transition state of the gas-phase oxygen transfer Ru(PhEt) + N2O → RuO(PhEt) + N2, triplet path, step 2 of 2; PhEt: ethylbenzene by ωB97X-D3(BJ) => magnitude of the imaginary frequency 618 cm-1, Ru-N distance (additional bond between the two reactants) 2.24 Å, Ru-N Mayer bond order (additional bond between the two reactants) 0.38, total Hirshfeld charge on the first reactant's atoms 0.36 e, net spin population on the first reactant's atoms 1.03
gas-phase reaction Al(N(CH3)2)2Cp → Al(CH3NCH2)Cp + HN(CH3)2 by transition-state theory on ωB97M(2)//PBE0-D3(BJ) with Lindemann falloff (remark: the same calculation in ωB97M-V missed its lab check on main-group rates; the saddle lies below the separated products) => log10 of the rate constant in s⁻¹ (300 °C, in 100 Pa of N2) -7.0
low quartz (silica), complex of a substitutional boron impurity at the silicon site and a substitutional nitrogen impurity at the oxygen site, charge -1, spin 1/2, about C1 symmetry, nucleus: Si with 3 O at 1.63 Å and 1 N at 1.69 Å, 1.69 Å from the atom with the most spin by r2SCAN on HSE06 geometries => net spin on the atom (in its Voronoi cell) 0.019 electrons
the first transition state in the aqueous cleavage of the Si-O bond of Si(OH)2F-OSi(OH)3 (a cluster model of SiO2) by two HF, 3 further explicit waters, etchant at 1 mol/L, its parts already together, associative path; at this point: Si-F forms and H transfer by B3LYP-D4/C-PCM => Si-O distance (bond to the leaving group) 1.618 Å, magnitude of the imaginary frequency 205 cm-1, Si-F distance (forming bond) 2.265 Å, angle between the forming bond and the bond to the leaving group 84 degrees